Calculated properties

| compound | symmetry | theory | remark | result | measured |
|---|---|---|---|---|---|
| Y$_{2}$NO | C2/m, monoclinic | AM05 | - | density of states within about 0.4 eV of the Fermi level 0.255 states/eV per atom | - |
| Tl$_{5}$Cl$_{2}$Br$_{3}$ | C2/m, monoclinic | r²SCAN+rVV10 | doubtful | mean electron mass 0.32 m_e | - |
| NbAl3 | P63/mmc | HSE06 hybrid DFT | - | calculated band gap 0.00 eV | NbAl3 (phase not stated): band gap = 0 eV (metallic, no gap) |
| LaZrSbO$_{6}$ | P312, trigonal | DFT (PBEsol) | - | bulk modulus 134 GPa | - |